r2SCAN predicts that Ru (elemental ruthenium) in P6_3/mmc, #194 ((10-10)[-12-10] shear loading, all other σ_ij = 0) (remark: past the first instability in r2SCAN) has a minimum Ru–Ru distance at maximum stress among atoms that are neighbors in the unstrained crystal of 2.6 Å and a d_max(Ru–Ru) at peak stress over the neighbour pairs of the undeformed lattice of 2.99 Å.